Ba2AgSbO6 [I4/m]
functional: SevenNet-0+D3(BJ) (machine-learned potential)
lowest optical phonon at the zone centre (negative if imaginary): 91.13 cm⁻¹

Pd3Ag6Sn2Bi [P3m1]
functional: r2SCAN+rVV10
formation energy: -0.12 eV per atom

rocksalt aluminum nitride, uniaxial strain ∥ [001]: -0.75%
functional: rVV10
hole mass (harmonic mean over directions): 0.627 m_e
energy relative to the unstrained cell: 0.472 meV/atom
uniaxial stress, positive in tension: -2.339 GPa

SrRh4P3 [P4/mmm, tetragonal], shear strain of +3.6% between the [110] and [001] directions
functional: r²SCAN
mean distance to the nearest neighbour: 2.426 Å
shortest distance from P to its first shell of neighbours: 2.310 Å
longest distance from P to its first shell of neighbours: 2.434 Å